DFT results

1. C18H14ClN3 (P-1): r2SCAN + spin-orbit coupling valence-band spin-splitting energy 0.00 meV, linear-in-k valence-band spin-splitting parameter 0.00 eV Å, conduction-band spin splitting 0.00 meV, spin-splitting strength α in the conduction band 0.00 eV Å
2. CaSi2B2O8 (Pnma): r2SCAN + spin-orbit coupling valence-band spin-splitting energy 0.00 meV, linear-in-k valence-band spin-splitting parameter 0.00 eV Å, conduction-band spin splitting 0.00 meV, spin-splitting strength α in the conduction band 0.00 eV Å
3. InKSi2O6 (C2/c): r2SCAN + spin-orbit coupling valence-band spin-splitting energy 0.00 meV, linear-in-k valence-band spin-splitting parameter 0.00 eV Å, conduction-band spin splitting 0.00 meV, spin-splitting strength α in the conduction band 0.00 eV Å
4. Ba3Mo2O9 (R-3c): r2SCAN + spin-orbit coupling valence-band spin-splitting energy 0.00 meV, linear-in-k valence-band spin-splitting parameter 0.00 eV Å, conduction-band spin splitting 0.00 meV, spin-splitting strength α in the conduction band 0.00 eV Å
5. ZnKSeF (P6_3mc): r2SCAN + spin-orbit coupling valence-band spin-splitting energy 0.00 meV, conduction-band spin splitting 0.00 meV, spin-splitting strength α in the conduction band 0.12 eV Å
6. Mg2RuH4 (Cmcm): r2SCAN + spin-orbit coupling valence-band spin-splitting energy 0.00 meV, linear-in-k valence-band spin-splitting parameter 0.00 eV Å, conduction-band spin splitting 0.00 meV, spin-splitting strength α in the conduction band 0.00 eV Å
7. VSr3N3 (Cmcm): r2SCAN + spin-orbit coupling valence-band spin-splitting energy 0.00 meV, linear-in-k valence-band spin-splitting parameter 0.00 eV Å, conduction-band spin splitting 0.00 meV, spin-splitting strength α in the conduction band 0.00 eV Å
8. InPbTlBr6 (P-31c): r2SCAN + spin-orbit coupling valence-band spin-splitting energy 0.00 meV, linear-in-k valence-band spin-splitting parameter 0.00 eV Å, conduction-band spin splitting 0.00 meV, spin-splitting strength α in the conduction band 0.00 eV Å
9. BeBaBr4 (Pnna): r2SCAN + spin-orbit coupling valence-band spin-splitting energy 0.00 meV, linear-in-k valence-band spin-splitting parameter 0.00 eV Å, conduction-band spin splitting 0.00 meV, spin-splitting strength α in the conduction band 0.00 eV Å
10. BiMgBaI (R-3m): r2SCAN + spin-orbit coupling valence-band spin-splitting energy 0.00 meV, linear-in-k valence-band spin-splitting parameter 0.00 eV Å, conduction-band spin splitting 0.00 meV, spin-splitting strength α in the conduction band 0.00 eV Å
11. CaCF (C2/m): r2SCAN + spin-orbit coupling valence-band spin-splitting energy 0.00 meV, linear-in-k valence-band spin-splitting parameter 0.00 eV Å, conduction-band spin splitting 0.00 meV, spin-splitting strength α in the conduction band 0.00 eV Å
12. Se2Cl2 (P2_1/c): r2SCAN + spin-orbit coupling valence-band spin-splitting energy 0.00 meV, linear-in-k valence-band spin-splitting parameter 0.00 eV Å, conduction-band spin splitting 0.00 meV, spin-splitting strength α in the conduction band 0.00 eV Å
13. TlSrSeCl (R3m): r2SCAN + spin-orbit coupling valence-band spin-splitting energy 34 meV, linear-in-k valence-band spin-splitting parameter 0.31 eV Å, conduction-band spin splitting 0.00 meV, spin-splitting strength α in the conduction band 0.13 eV Å
14. AuInSe2 (P-1): r2SCAN + spin-orbit coupling valence-band spin-splitting energy 0.00 meV, linear-in-k valence-band spin-splitting parameter 0.00 eV Å, conduction-band spin splitting 0.00 meV, spin-splitting strength α in the conduction band 0.00 eV Å
15. Nb3CuRbCl9 (P-1): r2SCAN + spin-orbit coupling valence-band spin-splitting energy 0.00 meV, linear-in-k valence-band spin-splitting parameter 0.00 eV Å, conduction-band spin splitting 0.00 meV, spin-splitting strength α in the conduction band 0.00 eV Å
16. HfLa2CaO6 (P2_1/c): r2SCAN + spin-orbit coupling valence-band spin-splitting energy 0.00 meV, linear-in-k valence-band spin-splitting parameter 0.00 eV Å, conduction-band spin splitting 0.00 meV, spin-splitting strength α in the conduction band 0.00 eV Å
17. Cs4GaBr7 (C2): r2SCAN + spin-orbit coupling valence-band spin-splitting energy 3 meV, conduction-band spin splitting 0.00 meV
18. Al3LuC3 (P6_3/mmc): r2SCAN + spin-orbit coupling valence-band spin-splitting energy 0.00 meV, linear-in-k valence-band spin-splitting parameter 0.00 eV Å, conduction-band spin splitting 0.00 meV, spin-splitting strength α in the conduction band 0.00 eV Å
19. CsKTl2Br4 (P2/m): r2SCAN + spin-orbit coupling valence-band spin-splitting energy 0.00 meV, linear-in-k valence-band spin-splitting parameter 0.00 eV Å, conduction-band spin splitting 0.00 meV, spin-splitting strength α in the conduction band 0.00 eV Å
20. Hf7Ca2O16 (R-3): r2SCAN + spin-orbit coupling valence-band spin-splitting energy 0.00 meV, linear-in-k valence-band spin-splitting parameter 0.00 eV Å, conduction-band spin splitting 0.00 meV, spin-splitting strength α in the conduction band 0.00 eV Å
21. Zn2SrNa2O4 (C2/m): r2SCAN + spin-orbit coupling valence-band spin-splitting energy 0.00 meV, linear-in-k valence-band spin-splitting parameter 0.00 eV Å, conduction-band spin splitting 0.00 meV, spin-splitting strength α in the conduction band 0.00 eV Å
22. Sn5Rb6I6F10 (C2/m): r2SCAN + spin-orbit coupling valence-band spin-splitting energy 0.00 meV, linear-in-k valence-band spin-splitting parameter 0.00 eV Å, conduction-band spin splitting 0.00 meV, spin-splitting strength α in the conduction band 0.00 eV Å
23. C14H10ClNO6 (P-1): r2SCAN + spin-orbit coupling valence-band spin-splitting energy 0.00 meV, linear-in-k valence-band spin-splitting parameter 0.00 eV Å, conduction-band spin splitting 0.00 meV, spin-splitting strength α in the conduction band 0.00 eV Å
24. C7H10B2O5 (P-1): r2SCAN + spin-orbit coupling valence-band spin-splitting energy 0.00 meV, linear-in-k valence-band spin-splitting parameter 0.00 eV Å, conduction-band spin splitting 0.00 meV, spin-splitting strength α in the conduction band 0.00 eV Å